DFT results

lead silicide (PbSi3) (space group P-4m2)
functional: LDA
D(E) averaged from about 0.2 eV below to about 0.2 eV above E_F: 0.068 states/eV per atom

FeB-type manganese monoboride, +4.5% biaxial strain in the (001) plane
functional: PBEsol
calculated electronic band gap: 0.00 eV
observed: unstrained MnB (Pnma): band gap = 0 eV (a metal, no gap)